Computed values

At the r2SCAN+rVV10 level, the etch step (*O)3SiF + HF(g) → (*O)2SiF2 + *OH (HF breaking the Si-O back bond, with a neighbouring group of the surface as the proton's relay) on α-cristobalite SiO2(101) surface with 4.9 NH2 groups per nm² (periodic slab with a lateral area of 1.63 nm²) (remark: this method missed its lab check on barriers; the surface is metastable, as it has a lower form) shows an activation barrier relative to the adsorbed reactants of 1.11 eV, a saddle-point energy relative to the separated-reactant asymptote of 0.43 eV and an activation energy of the reverse reaction of 0.83 eV.
At the rev-vdW-DF2//r2SCAN+rVV10 level, the reaction GeH3CH3(g) → GeH2CH3* + H* (dissociative adsorption) at facing atoms of two dimer rows (bare Si and bare Si) on bare Si(001)-2×1 surface (2.36 nm² slab cell) (remark: r2SCAN+rVV10 missed its lab check on barriers; a state with two lone dangling bonds may have a lower, spin-polarized form; the saddle may be that of another motion) shows an activation barrier relative to the adsorbed state of 0.06 eV, a ΔE_TS with reactants at infinite separation as reference of -0.55 eV and a reverse reaction barrier of 1.31 eV.